Task: estimate the optB88-vdW result for TaMo₈ [I4/mmm].
Answer: N(E) within ~0.4 eV of E_F 0.617 states/eV per atom